Computed values

r2SCAN+U+rVV10 run on ZnI2O6 [P2_1, no. 4] finished: net magnetic moment = 0.0 μB per atom
r2SCAN+U run on NiGd2BaO5 [Immm, no. 71] finished: net magnetic moment = 0.0 μB per atom
r2SCAN+rVV10 run on Hg3S2F2 [I2_13, no. 199] finished: net magnetic moment = 0.0 μB per atom
r²SCAN run on Cr2GaC [P63/mmc] finished: net magnetic moment = 0.0 μB per atom
r2SCAN+rVV10 run on PbTlSe2 [C2/m, no. 12] finished: net magnetic moment = 0.0 μB per atom
rev-vdW-DF2 run on InSiTe3 [R-3, no. 148] finished: net magnetic moment = 0.0 μB per atom
r²SCAN run on Ti5Hg2C3 [R-3m] finished: net magnetic moment = 0.0 μB per atom
r2SCAN+U run on MnCo3O8 [P6_3mc, no. 186] finished: net magnetic moment = 0.0 μB per atom
r²SCAN run on θ-TaN [P-6m2] finished: net magnetic moment = 0.0 μB per atom
r2SCAN+U+rVV10 run on V3Mn2O8 [C2/m, no. 12] finished: net magnetic moment = 0.0 μB per atom
r2SCAN+rVV10 run on elpasolite YLiCs2Cl6 finished: net magnetic moment = 0.0 μB per atom
r2SCAN+rVV10 run on orthorhombic VInO4 finished: net magnetic moment = 0.0 μB per atom
r²SCAN run on Zr2InTe4 [P2/m, no. 10] finished: net magnetic moment = 0.0 μB per atom
r2SCAN+U run on Co2MgK3F9 [P4/mmm, no. 123] finished: net magnetic moment = 0.0 μB per atom
r2SCAN+rVV10 run on Sn2Na2Se3 [I2_13, no. 199] finished: net magnetic moment = 0.0 μB per atom
r²SCAN run on BiZr8 [Cmcm, no. 63] finished: net magnetic moment = 0.0 μB per atom